Calculated properties

Cu (001) on C (001) (diamond type); r2SCAN+rVV10 (remark: this method failed its lab check); reversible work per unit area to separate the interface into two free surfaces: 2.76 J/m^2; work of adhesion (capped at twice the metal surface energy): 2.76 J/m^2; angle of contact: 69 deg; vs experimental value: Cu on C (diamond): work of adhesion = 0.23 J/m² (liquid metal, contact angle)
Sc (0001) on fluorite-structured NiSi2 (110); r2SCAN+rVV10 (remark: this method failed its lab check); reversible work per unit area to separate the interface into two free surfaces: 3.60 J/m^2; work of adhesion (capped at twice the metal surface energy): 3.00 J/m^2; angle of contact: 0 deg